Simulation summary

We ran BLYP on LaPtSiGe (Amm2) (remark: doubtful: it includes the strain energy of another functional's geometry) and found that its excess enthalpy over a mechanical mixture of Cmcm LaPtSi<sub>2</sub> and Cmcm LaPtGe<sub>2</sub> is 14.08 meV atom⁻¹.